Calculated properties

| formula | symmetry | functional | atomic volume [Å^3/atom] |
|---|---|---|---|
| BaLaBi | I4/mmm | DFT (PBE) | 40.4 |